With r2SCAN meta-GGA, we obtain for a Ga atom (bonded to 4 O; 3.45 Å from the defect) at interstitial H (charge -1; as H on metal; nearest metals In at 1.7 Å, Ga at 2.7 Å, Zn at 3.0 Å, Zn at 3.3 Å and Ga at 3.5 Å) in low-density amorphous InGaZnO₄ (5.24 g/cm³) (remark: not checked against measurements; a learned potential made the glass; usually not the lowest form at this charge; without the cell's charged background, about 0.2 eV higher per unit of positive charge; with the core hole its sign may differ) a Ga 1s binding energy shift in the initial-state approximation, relative to the Ga mean in the pristine film of -0.36 eV and an initial-state ΔBE(Ga 1s) vs. the same atom without the defect of 0.03 eV.